## cubic Ir3Si (space group No. 225)
RPA@PBEsol results
remark: doubtful: it includes the strain energy of another functional's geometry
formation energy: 0.26 eV per atom
measured: Ir3Si (I4/mcm): formation enthalpy -36.7 kcal/mol (298 K)

## orthorhombic SnPtSe4 (space group No. 74)
SG4 results
formation energy: -0.39 eV per atom

## tetragonal Mn5Fe2Pt7 (space group No. 123)
mBEEF results
remark: not the ground state; doubtful: it includes the strain energy of another functional's geometry
formation energy: -0.53 eV per atom

## orthorhombic TaPd3Si5 (space group No. 44)
HSE06 hybrid DFT results
remark: doubtful: it includes the strain energy of another functional's geometry
formation energy: -0.19 eV per atom

## rhombohedral Hf2Ti2Cr3N7 (space group No. 160)
r2SCAN meta-GGA results
remark: doubtful: it includes the strain energy of another functional's geometry
formation energy: -1.44 eV per atom

## MgAl2Te4 (space group Ama2)
DFT-LDA results
remark: doubtful: it includes the strain energy of another functional's geometry
formation energy: -0.50 eV per atom

## trigonal HfNiCuAl (space group No. 164)
r2SCAN meta-GGA results
formation energy: -0.52 eV per atom

## rhombohedral SrNiBr6 (space group No. 148)
r2SCAN meta-GGA results
formation energy: -1.12 eV per atom

## monoclinic Cs3KO8 (space group No. 5)
r2SCAN meta-GGA results
formation energy: -0.81 eV per atom

## tetragonal Ag3YGa2Se6 (space group No. 82)
PET-MAD-S 1.6 (machine-learned potential) results
formation energy: -0.76 eV per atom

## CaS2C2O6Cl6 (space group R-3)
PBEsol+D3(BJ) results
remark: doubtful: it includes the strain energy of another functional's geometry
formation energy: -1.20 eV per atom

## trigonal Ni2PdSn2 (space group No. 156)
OFR2 results
formation energy: -0.31 eV per atom

## orthorhombic TiNbCo5Al (space group No. 25)
HSE06 hybrid DFT results
formation energy: 0.06 eV per atom

## orthorhombic PdAu2Fe4 (space group No. 65)
PET-OMat-S (machine-learned potential) results
formation energy: 0.08 eV per atom

## orthorhombic MoZr2N (space group No. 71)
MACE-MPA-0 (machine-learned potential) results
formation energy: -0.78 eV per atom

## trigonal Pb3Nb2TiO9 (space group No. 164)
optB86b-vdW results
remark: doubtful: it includes the strain energy of another functional's geometry
formation energy: -2.35 eV per atom

## hexagonal RuSi (space group No. 194)
RPA@r2SCAN results
formation energy: -0.32 eV per atom
measured: RuSi (phase not stated): formation enthalpy -84.5 kJ/mol (298 K)

## fluorite-type PbO2
r2SCAN+D3(BJ) results
remark: doubtful: it includes the strain energy of another functional's geometry
formation energy: -0.93 eV per atom
measured: PbO2 (rutile, P42/mnm): formation enthalpy -277 kJ/mol (298 K)

## monoclinic FeV2TeS5 (space group No. 8)
r2SCAN meta-GGA results
remark: doubtful: it includes the strain energy of another functional's geometry
formation energy: -0.65 eV per atom

## trigonal Sn4HfS4Se6 (space group No. 156)
PET-OMat-S+D3(BJ) (machine-learned potential) results
formation energy: -0.64 eV per atom

## W2S2SeTe, sheet
r2SCAN meta-GGA results
formation energy: -0.60 eV per atom

## Mg2Hg3Se4Te (space group Imm2)
HSE06 hybrid DFT results
formation energy: -0.70 eV per atom

## Fe3CoNi4 (space group P4/mmm)
OFR2 results
remark: doubtful: it includes the strain energy of another functional's geometry
formation energy: -0.05 eV per atom

## monoclinic In5GaNAs5 (space group No. 8)
r2SCAN meta-GGA results
formation energy: -0.26 eV per atom

## trigonal Mg4Zn4S7Se (space group No. 156)
AM05 results
remark: doubtful: it includes the strain energy of another functional's geometry
formation energy: -1.00 eV per atom

## Ru2Co2Ni3 (space group Cmmm)
SevenNet-0 (machine-learned potential) results
formation energy: 0.18 eV per atom

## Ni5Al6 (space group Immm)
r2SCAN+rVV10 results
formation energy: -0.63 eV per atom

## ZnAs2 (space group Pna21)
MACE-MPA-0 (machine-learned potential) results
formation energy: -0.15 eV per atom
measured: ZnAs2 (P21/c): formation enthalpy -10 kcal/mol (298 K)

## tetragonal MoIrCo6 (space group No. 123)
DFT (PBEsol) results
formation energy: 0.03 eV per atom

## perovskite YGaO3
MACE-MPA-0+D3(BJ) (machine-learned potential) results
formation energy: -2.96 eV per atom

## rhombohedral SrCrF6 (space group No. 166)
BLYP results
remark: doubtful: it includes the strain energy of another functional's geometry
formation energy: -3.21 eV per atom

## orthorhombic RuIrNi2Al4 (space group No. 25)
TPSS results
remark: doubtful: it includes the strain energy of another functional's geometry
formation energy: -0.75 eV per atom